DFT results

Crystal, Symmetry, System, Theory, Result
HfSiC2, Cm, -, PET-OMAD-S (machine-learned potential), formation enthalpy -0.05 eV per atom
GaTaO4, C2/m, -, PBEsol, εs 13.8
VPd7, I4/mmm, "+2% uniaxial strain along [110], other dimensions held", HSE06, theoretical band-gap energy 0.00 eV
IrPdO₄, "Cmmm, orthorhombic", -, HSE06, V/N 10.5 Å³/atom